Simulation summary

| compound | system | theory | remark | result |
|---|---|---|---|---|
| clean Pt(111) | reaction MoCl5 → MoCl4* + Cl* at a full inhibitor layer of trimethoxy(propyl)silane (bound by Si(nPr)(OMe)3 → SiC6H15O3* + ½ H2; 1.8 per nm²), slab cell with a surface area of 1.67 nm² | r2SCAN+rVV10 | not checked against measurements; the inhibitors move aside, over an unknown barrier | reaction energy (from the separated reactants to the adsorbed products) -2.30 eV |
| H-terminated Si(001)-(2×1) except at the reaction site | reaction SiH3* + H* → SiH2* + H2(g) (elimination from an adsorbed fragment; the group's H leaves with the other site's H, and its Si atom bonds to that site) at neighbouring atoms of two dimers in one row (Ge-SiH3 and Ge-H), lateral cell area of 2.36 nm² | HSE06-D3(BJ)//r2SCAN+rVV10 with a ωB97M-V cluster correction | not checked against measurements | reaction energy (to the separated products) 1.19 eV; reaction energy (to the adsorbed products, before desorption) 1.12 eV; desorption energy of the gaseous product 0.07 eV |
| SiH2OC(CH3)(CHC(CH3)(O))* → acac* + SiH2* on Co(0001) | acac: acetylacetonate | RPBE//rev-vdW-DF2 | not checked against measurements | reaction energy (each species adsorbed separately) 0.20 eV |
| reaction Rh(acac)(cod)* + O* → Rh(cyclo[CH2CH2CHCHCH2CHCHCH])(acac)* + OH* on Rh(111) | acac: acetylacetonate, cod: 1,5-cyclooctadiene | rev-vdW-DF2 | this method puts whole depositions too far uphill | reaction energy (each species adsorbed separately) 0.00 eV |
| amorphous SiBCN with 8% H (modelled as Si28B24N54C8H10) | reaction Si-C + H2 → Si-H + H-C of one molecule with one Si-C bond, at one 1.82 Å bond picked for a low transition state, with the attacked Si bonded to 3 N and 1 C, and the leaving C to 1 B and 2 Si at angles of 106° and 133° to the bond | PBE0-D3(BJ) on r2SCAN+rVV10 geometries | the same calculation in r2SCAN+rVV10 missed its lab check on reaction energies; the glass is a bond-switching model; other bonds change too; this glass's gap and easiest reactions may be those of defects; the attacked bond doesn't fully break; counted from a lower form of the glass | reaction energy (from the free gas and the empty glass, negative if favourable) 0.27 eV |
| reaction Ti(CH3CH(CH3)O)4* → Ti(CH3CH(CH3)O)3(CH3C(CH3)O)* + H* on Si-terminated C54-TiSi2(111) | - | optB88-vdW//rev-vdW-DF2 | this method puts whole depositions too far uphill | reaction energy (each species adsorbed separately) 0.60 eV |
| the reaction CCHCHO* → CCHCO* + H* on Cu(111) | - | RPBE//rev-vdW-DF2 | not checked against measurements | reaction energy (each species adsorbed separately) 0.63 eV |
| the reaction SiBr4* → SiBr3* + Br* on Si-terminated ZrSi2(021) (axes c < a < b) | - | RPBE//rev-vdW-DF2 | not checked against measurements | reaction energy (each species adsorbed separately) -1.40 eV |
| bare Ru(0001) | reaction C3H8ClSi* + H2O → SiMe3Cl + OH* at a full inhibitor layer of chlorotrimethylsilane (bound by SiMe3Cl → SiC3H8Cl* + ½ H2; 1.9 per nm²), 1.57 nm² cell | optB88-vdW//r2SCAN+rVV10 | r2SCAN+rVV10 missed its lab check on layers' densities and losses; some of the layer's molecules broke further as it was packed; the reference surface relaxed to a lower form; the surface rearranged as it relaxed | reaction energy (from the separated reactants to the adsorbed products) -0.40 eV; reaction energy (from the separated reactants to the separated products) 0.02 eV; reaction energy (from the separated reactants to the separated products, with the surface annealed) -0.19 eV; desorption energy of the gaseous product 0.42 eV |
| the reaction SiH2OC(CH3)(CHC(CH3)(O))* → SiHOC(CH3)(CHC(CH3)(O))* + H* on Si-terminated CoSi2(111) | - | optB88-vdW//rev-vdW-DF2 | not checked against measurements | reaction energy (each species adsorbed separately) -0.32 eV |
| NHN* dissociation into NH* and N* on the N-terminated ε-TaN(10-11) surface | - | r2SCAN+rVV10//rev-vdW-DF2 | not checked against measurements | reaction energy (each species adsorbed separately) -1.65 eV |
| decomposition of surface-bound CH2CCHCCH to surface-bound CHCCHCCH and hydrogen adatom on Mo(321) | - | r2SCAN+rVV10//rev-vdW-DF2 | not checked against measurements | reaction energy (each species adsorbed separately) -0.58 eV |
| reaction Ni(Cp)* + H* → Ni* + CpH* on Ni/Si-terminated NiSi(111) | - | r2SCAN+rVV10//rev-vdW-DF2 | this method puts whole depositions too far uphill | reaction energy (each species adsorbed separately) 0.08 eV |
| the reaction SiH3F* → SiH3* + F* on Co/Si-terminated CoSi(100) | - | optB88-vdW//rev-vdW-DF2 | not checked against measurements | reaction energy (each species adsorbed separately) 0.02 eV |
| hydroxylated α-cristobalite SiO2(101) (single silanols, 4.9 OH/nm²) | reaction O-SiH2I* + H → O-SiHI* + H2 (hydrogen abstraction by a radical; following O-H* + SiH2I2 → O-SiH2I* + HI; the grafted Si is bonded to one O of the surface), lateral cell size 1.63 nm² | HSE06-D3(BJ)//r2SCAN+rVV10 with a CCSD(T) cluster correction | not checked against measurements | reaction energy (from the separated reactants to the separated products) -0.62 eV; reaction energy (from the separated reactants to the adsorbed products, before desorption) -0.72 eV; desorption energy of the gaseous product 0.10 eV |
| OH-terminated amorphous HfO2 (6.7 OH nm⁻²) | reaction BuPO3H2 → O2P(OH)Bu* + H* (by O-H scission; BuPO3H2 = butylphosphonic acid), slab cell with a surface area of 1.19 nm² | ωB97M-V//r2SCAN+rVV10 | not checked against measurements; one patch of a glass that a learned potential made | reaction energy (from the separated reactants to the adsorbed products) -2.30 eV |